NbCuNi (Imma), 1 + 1 superlattice / HSE06 / computed band gap: 0.00 eV
Mo$_{2}$RhCo (P4/mmm, no. 123) / r²SCAN / mean density of states in a window of roughly ±0.4 eV centred on E$_{F}$: 0.717 states/eV per atom
Mo$_{4}$Rh$_{2}$CoNi (Pmm2, no. 25), periodic 1/1 multilayer / GGA-PBEsol / computed band gap: 0.00 eV
NbMoAs$_{2}$ (Imm2, no. 44), periodic 1/1 multilayer / GGA-PBEsol / transverse wave speed c$_{T}$ in a polycrystalline solid: 3.462 km/s / Debye temperature from elastic wave velocities: 451.1 K